Simulation summary

SnGe₂Te₃ in P3̄m1, No. 164 by SevenNet-l3i5 (machine-learned potential) => E_form -0.14 eV per atom
HgCd2ZnO4 in P3m1 by PBE+D3(BJ) (remark: doubtful: it includes the strain energy of another functional's geometry) => E_form -0.87 eV per atom
Mo₂CoNiP₂ in P6̄2m, No. 189 by SevenNet-0 (machine-learned potential) => E_form -0.64 eV per atom
Ge₄SSe₃ in P4/mmm, No. 123 by vdW-DF => E_form -0.28 eV per atom
Sc3AlB2N6 in Amm2 by vdW-DF (remark: doubtful: it includes the strain energy of another functional's geometry) => E_form -0.99 eV per atom
CsCu₄Se₃ in P4/mmm, No. 123 by PET-OMAD-S (machine-learned potential) => E_form -0.37 eV per atom
PbZnSe₂ in P3m1, No. 156 by rev-vdW-DF2 => E_form -0.47 eV per atom
ScAlN2 in P3m1 by SCAN (remark: doubtful: it includes the strain energy of another functional's geometry) => E_form -1.67 eV per atom
Ca2TiSnO6 in Fm-3m by GGA-PBEsol => E_form -2.70 eV per atom
Sc₄InGaN₆ in C2/m, No. 12 by GGA-PBEsol => E_form -1.35 eV per atom
Cd₂AsI, isolated sheet by PBE+D3(BJ) (remark: doubtful: it includes the strain energy of another functional's geometry) => E_form -0.20 eV per atom
LiAgFeNi₃O₈ in R3m, No. 160 by r²SCAN (remark: doubtful: it includes the strain energy of another functional's geometry) => E_form -1.12 eV per atom